Calculated properties

(101) surface of α-cristobalite SiO₂ with 4.9 Q³ silanols/nm², band of the rock of CH3 bonded to N (mixed with the N-C stretch of CH3 bonded to N; antisymmetric deformation of CH3 bonded to N; the highest in wavenumber of 3 such; one mode per cell) at the reacting site after the step O-Hf(C5H5)(NMe2)2* → O-HfH(C5H5)(NMe2)* + MeN=CH2 (earlier: HfCp(NMe2)3 binds at O-H and loses NMe2 as HNMe2), slab model with a cell area of 1.6 nm² | DFT-PBEsol (remark: such values missed their lab check in r2SCAN+rVV10; the product may have lower forms) | harmonic frequency 1251 cm-1